HSE06 gives Zn$_4$CuIr$_2$ (No. 65) a calculated E$_g$ of 0.00 eV.
r²SCAN gives KRbPo (No. 119) a V/N of 52.3 A^3/atom.
rev-vdW-DF2 predicts that SnCuRuMg (No. 216) (remark: without LO-TO splitting) has a highest Γ-point phonon frequency of 270 cm^-1.
HSE06 gives CdSrSi (No. 194) a G$_{Hill}$ of 35.75 GPa, an E$_{VRH}$ of 85.05 GPa, an elastic tensor component C$_{11}$ of 122.2 GPa, an elastic tensor component C$_{12}$ of 30.39 GPa, an elastic tensor component C$_{13}$ of 21.22 GPa and an elastic tensor component C$_{33}$ of 54.30 GPa.
DD-r2SCANH predicts that AlGaN$_2$ (No. 8) (uniaxial strain ε = +0.75% along [100]) has a calculated lowest direct bandgap of 4.988 eV.
LDA gives CaBaF$_2$ (No. 166) a ΔE$_f$ of -3.05 eV/atom.
rev-vdW-DF2 gives ZrS$_3$ (No. 11) (uniaxial strain ε = +0.75% along [100]) a V/N of 20.9 A^3/atom.
SCAN+rVV10 predicts that C54 TiSi2 (Fddd) (+1.2% uniaxial strain along [001]) has an average DOS within approximately ±0.2 eV of the Fermi level of 0.355 states/eV per atom and a uniaxial stress (+ tensile, − compressive) of 4.354 GPa.
HSE06 predicts that CuIr$_2$Hf$_3$ (No. 123) has a K$_0$ of 182 GPa.
PBEsol on HSE06 bands + spin-orbit coupling predicts that ScInAl2N4 (C2/m) has a directionally averaged electron mobility at 300 K of 181.7 cm²/(V s).
PET-MAD-S 1.6 (machine-learned potential) predicts that Bi$_4$Mg$_5$Ca (No. 164) has a G$_{Hill}$ of 18.95 GPa, an E$_{VRH}$ of 48.68 GPa, an elastic tensor component C$_{11}$ of 66.16 GPa, an elastic tensor component C$_{12}$ of 32.06 GPa, an elastic tensor component C$_{13}$ of 19.07 GPa and an elastic tensor component C$_{33}$ of 67.37 GPa.
PBEsol gives Zr3MoC2N2 (P-6m2) a lowest ω$_{opt}$(Γ) (< 0 if imaginary) of 114.0 cm^-1, a phonon contribution to the basal-plane electrical resistivity at 300 K of 37.67 uOhm cm, a phonon-limited resistivity along the c axis at 300 K of 37.19 uOhm cm, a dimensionless electron–phonon coupling λ$_{el}$-ph of 0.294 and an electron mean free path λ (300 K) of 8.827 nm.
HSE06 gives InGa$_5$PBi$_5$ (No. 25) (remark: doubtful: it includes the strain energy of another functional's geometry) a ΔE$_f$ of -0.05 eV/atom.
r2SCAN+SOC gives AlAgLi$_2$ (No. 216) a calculated E$_g$ of 0.00 eV.
HSE06 gives OsFrF$_6$ (No. 166) (+1% (10-10) biaxial strain) (remark: without LO-TO splitting) a highest Γ-point phonon frequency of 691 cm^-1.
PBEsol gives YGe$_3$ (No. 63) (uniaxial strain ε = -2% along [010]) a lowest ω$_{opt}$(Γ) (< 0 if imaginary) of 57.99 cm^-1.